PmCs3Sb2O6 (space group P-3m1, trigonal) was studied in DFT (r2SCAN), where its average volume per atom equals 23.0 Å³/atom.